DFT results

r2SCAN+rVV10 run on otherwise H-covered Si(110), gain peak (mostly the Si-H stretch of SiH bonded to three Si) in the infrared difference spectrum (after less before, reacting groups only, field normal to the surface, 20 cm-1 line width) of the step SiHCl3(g) → SiHCl2* + Cl* (at two bonded surface atoms (bare Ge and bare Ge)), 1.3 nm² cell (remark: not checked against measurements; the product may have lower forms) finished: IR intensity gain per cell, expressed as a single line of equal peak height = 11 km/mol